SrMoF6 (R-3m) was studied in DFT (PBEsol), where its net magnetic moment equals 0.2 μB/atom. Within DFT (r2SCAN), LiLu2FeO6 (R-3) (spins up-up-down) is found to have a net magnetic moment of 0.1 μB/atom. RuCrSb2 (Pmc21) (spins parallel) was studied in DFT (r2SCAN), where its net magnetic moment equals 0.8 μB/atom. Within r²SCAN-L, C4H12F2CuN20 (P4nc) is found to have a net magnetic moment of 0.0 μB/atom. Within DFT (PBEsol), Fe11Si5 (Pm-3m) is found to have a net magnetic moment of 0.8 μB/atom. Within DFT (r2SCAN), LaIrSbO6 (P312) ((0001) plane strained biaxially by -4.5%, remaining dimensions unchanged) is found to have a net magnetic moment of 0.1 μB/atom. Within DFT (r2SCAN), TiPt3SiGe (P-6m2) is found to have a net magnetic moment of 0.1 μB/atom. Within MS2, Cs2LiCrH6 (P-3m1) (in the Rb2LiCrH6 lattice) is found to have a net magnetic moment of 0.3 μB/atom. Within hybrid DFT (HSE06), MoCuO4 (Cmmm) is found to have a net magnetic moment of 0.2 μB/atom. Within DFT (PBEsol), MnFe3Pd3Ni (Pmm2) ((001) plane strained biaxially by +2.4%, remaining dimensions unchanged) is found to have a net magnetic moment of 1.7 μB/atom. Within DFT (r2SCAN), Y2CoAgO6 (R-3) (on the lattice of Y2CoCuO6) (remark: doubtful) is found to have a net magnetic moment of 0.2 μB/atom. V2CoNiSi2 (P-4m2) was studied in optB88-vdW (remark: doubtful), where its net magnetic moment equals 0.1 μB/atom.